First-principles data

- Si2GeSn(11-20) slab (space group R3m), d_slab = 4.1 Å, hydrogen termination: PBE+D3 ionization potential (IP) 5.04 eV
- PbSnSTe (space group Pmmn), (100) surface, 4.4 Å film: GGA-PBEsol ionization potential (IP) 4.45 eV
- cubic CdS(110) slab (space group F-43m), film thickness 12.5 Å: PBE0@PBE ionization potential (IP) 7.02 eV [lab value: CdS (phase not stated): ionisation energy = 6.7 eV (single crystal, (110) face, 1x1 surface)]
- ZrO2, (100) film, thickness ≈ 10 Å: GGA-PBEsol ionization potential (IP) 7.34 eV